First-principles data

formula	space group	case	functional	remark	result
amorphous 1:3:6 indium-gallium-zinc oxide	-	15 O atoms (those within 4 Å of the defect) at an O vacancy holding two H (charge 0; as two H on metals; the missing O was bonded to 1 In, 1 Ga and 2 Zn; nearest metals Ga at 1.8 Å, Zn at 1.8 Å, Zn at 2.5 Å, In at 2.9 Å and Zn at 3.5 Å)	r2SCAN meta-GGA	not checked against measurements; a learned potential made the glass; includes a lasting rearrangement of the glass	mean initial-state O 1s core-level shift (CLS) in binding energy vs. the same atoms without the defect -0.03 eV
Cl-adsorbed Cu(110) (θ = 16.7 Cl/nm², initially adsorbate-free surface)	-	surface unit cell of 0.72 nm²	r2SCAN+rVV10	a rebuilt layer, which a real surface needn't reach; from a provisional projection	mean ICOHP of the intact Cu–Cu back bonds before modification, for surface Cu bonded to 1 Cl of the added atoms -0.83 eV; ICOHP_avg,after of retained Cu–Cu back bonds for surface Cu coordinated by 1 added Cl -0.84 eV
atomic Si adsorbed on Ni/Si-terminated NiSi(111)	-	-	RPBE//rev-vdW-DF2	the same calculation in rev-vdW-DF2 missed its lab check	formation energy relative to SiH₄(g) and H₂(g) -0.48 eV
gas-phase dissociation Mg(NEt2)(OH)⁻ → Mg(NEt2) + OH⁻	-	-	ωB97M-V//ωB97X-D3(BJ)	not checked against measurements	energy change on dissociation at 0 K 3.22 eV
C	Fd-3m	Se on C's site, neutral, 1e20 defects/cm³	r2SCAN + T-matrix and Boltzmann transport	this method missed its lab check	mean phonon relaxation rate due to defect scattering at 4 THz 8.5 ns⁻¹; mean phonon relaxation rate due to defect scattering at 6 THz 230 ns⁻¹; mean phonon relaxation rate due to defect scattering at 8 THz 640 ns⁻¹; mean phonon relaxation rate due to defect scattering at 12 THz 210 ns⁻¹; mean phonon relaxation rate due to defect scattering at 16 THz 170 ns⁻¹; mean phonon relaxation rate due to defect scattering at 24 THz 160 ns⁻¹
H interstitial in amorphous Ga-Zn-O (Ga:Zn = 1:5)	-	S5 (150-atom structural model)	HSE06 + transition-state theory with r2SCAN prefactors	a learned potential made the glass; the activation energy is too high, to judge by measurements	lg(D / cm² s⁻¹) at 100 °C for q = +1 -18.2; lg(D / cm² s⁻¹) at 200 °C for q = +1 -14.4; lg(D / cm² s⁻¹) at 300 °C for q = +1 -11.9; lg(D / cm² s⁻¹) at 400 °C for q = +1 -10.1
pristine W(110)	-	trimethylaluminium adsorbed, 1.13 nm² surface unit cell	transition-state theory on optB88-vdW//r2SCAN+rVV10	not checked against measurements	Arrhenius parameter Ea of molecular desorption at 250 °C 1.68 eV; base-10 logarithm of the rate constant for desorption of the intact molecule in s⁻¹ at 150 °C -0.3; base-10 logarithm of the rate constant for desorption of the intact molecule in s⁻¹ at 250 °C 3.6; base-10 logarithm of the rate constant for desorption of the intact molecule in s⁻¹ at 350 °C 6.2; base-10 logarithm of the rate constant for desorption of the intact molecule in s⁻¹ at 450 °C 8.0
hydroxylated (1̄11) surface of monoclinic ZrO₂ with 4.5 bridging OH groups per nm²	-	C atom (in C6H18N3O3Zr; bonded to 3 H and N; one of 5 alike) of the adsorbed product of the step O-Zr(NMe2)3* + O3 → O-Zr(NMe2)2(NMeCH2-OOOH)* (earlier: Zr(NMe2)4 binds at O-H and loses NMe2 as HNMe2), areal coverage of 0.75 per square nanometer	r2SCAN+rVV10	the product may have lower forms	shortest C–H bond 1.09 Å; C-H bond length (max) 1.10 Å; carbon–nitrogen bond length 1.45 Å; Δz above the uppermost heavy atom of the adsorbate-free surface 4.4 Å
beta-Si₃N₄	-	(C_{Si}–C_{N}) defect complex, charge +2, C1 but nearly Cs symmetry, atom: the defect's C with the longer distance to its nearest N, with 1 N, 1 C and 1 Si as neighbours	r2SCAN meta-GGA	-	largest wavenumber from the one-atom partial Hessian (rest of the lattice frozen) 987 cm^-1; Einstein wavenumber along the intermediate principal axis (all other atoms fixed) 808 cm^-1; lowest principal Einstein frequency of the atom with the rest of the lattice held fixed 489 cm^-1
perovskite-phase CaTiO₃ with Hf occupying 5 of the Ti sites in 8 formula units	-	one SQS supercell relaxed to zero stress, P1 symmetry, apc ≤ bpc ≤ cpc, monodomain, fixed-strain response at T = 0 K	r2SCAN+rVV10 with PBEsol's Born charges and ε∞	this method missed its lab check; the cell is polar, so this may be a frozen ferroelectric's response; r2SCAN+rVV10 overestimates undoped CaTiO3's permittivity	Tr(ε_static)/3 36.6; static dielectric constant ε0 in the a direction 37.2; εb(0) 41.2; εc(0) 31.3
gaseous TaCl3(OH)	-	name: trichloro(hydroxo)tantalum	PBE0-D3(BJ)//ωB97X-D3(BJ)	not checked against measurements	vertical IP 7.47 eV; AIE 6.69 eV; E(neutral) − E(anion) with both at the neutral equilibrium geometry 0.89 eV; EA_ad 1.44 eV; vertical detachment energy of the anion 2.39 eV
the reaction Ru(CH3)Cl3* + H* → RuCl3* + CH4* on Ru(0001)	-	-	harmonic transition-state theory on optB88-vdW//rev-vdW-DF2	the same calculation in rev-vdW-DF2 missed its lab check on barriers; the saddle is only one stage's, and another may be higher; DFT didn't follow the whole path	log10 of the site-normalized forward rate constant in s⁻¹ at unit coverages, 200 °C 6.6; log10 of the site-normalized forward rate constant in s⁻¹ at unit coverages, 300 °C 7.8; log10 of the site-normalized forward rate constant in s⁻¹ at unit coverages, 400 °C 8.7; log10 of the reverse rate coefficient in s⁻¹ per surface site at 300 °C, for unit coverages of the reacting species 8.1